DFT results

Formula; System; Theory; Remark; Result
oxygen vacancy, low-density amorphous InGaZnO4, 5.24 g/cc; 168-atom sample no. 5, Fermi level at the conduction band minimum, against ½O2; HISS; "a learned potential made the glass; not checked against measurements"; formation energy of the energetically most favourable site, charge 0 2.74 eV
V_O in a-In-Ga-Zn-O (In:Ga:Zn = 4:2:3); 168-atom sample no. 6, Fermi level at the conduction band minimum, against ½O2; HISS; "a learned potential made the glass; not checked against measurements"; formation energy of the energetically most favourable site, charge 0 2.73 eV
interstitial hydrogen in amorphous indium zinc oxide (In:Zn = 1:5); 150-atom sample no. 3, Fermi level at the conduction band minimum, against ½H2; HSE06; "a learned potential made the glass; not checked against measurements; includes a lasting rearrangement of the glass"; energy of formation at the most favourable site as a hydroxyl group with two neighbouring trapped electrons (charge -1) -0.17 eV
V_O in a-In-Ga-Zn-O (In:Ga:Zn = 1:4:1); 174-atom sample no. 6, Fermi level at the conduction band minimum, against ½O2; HSE06; "a learned potential made the glass; not checked against measurements"; "formation energy of the energetically most favourable site, charge +2 3.32 eV; formation energy of the energetically most favourable site, charge 0 2.69 eV"
interstitial hydrogen in amorphous indium zinc oxide (In:Zn = 5:1); 174-atom sample no. 1, Fermi level at the conduction band minimum, against ½H2; HISS; "a learned potential made the glass; not checked against measurements"; "formation energy of the energetically most favourable site, charge +1 -1.11 eV; formation energy at the most stable site in charge state -1 (hydride only at charge -1) 0.49 eV"
interstitial H in a non-crystalline In-Ga-Zn mixed oxide (In:Ga:Zn = 3:1:1 by moles of metal); 168-atom sample no. 6, Fermi level at the conduction band minimum, against ½H2; HISS; "a learned potential made the glass; not checked against measurements"; "formation energy of the energetically most favourable site, charge +1 -0.70 eV; formation energy at the most stable site in charge state -1 (hydride only at charge -1) 0.71 eV; energy of formation at the most favourable site as a hydroxyl group with two neighbouring trapped electrons (charge -1) -0.24 eV"
interstitial hydrogen in amorphous indium zinc oxide (In:Zn = 1:1); mean over samples, Fermi level at the conduction band minimum, against ½H2; DD-PBE0; "a learned potential made the glass; not checked against measurements"; "formation energy of the energetically most favourable site, charge +1 -1.09 eV; formation energy at the most stable site in charge state -1 (hydride only at charge -1) 0.56 eV"
V_O defect in amorphous In-Ga oxide, In/Ga = 1/5; 180-atom sample no. 7, Fermi level at the conduction band minimum, against ½O2; r2SCAN; "a learned potential made the glass; not checked against measurements"; "formation energy of the energetically most favourable site, charge +2 2.63 eV; formation energy of the energetically most favourable site, charge 0 3.07 eV"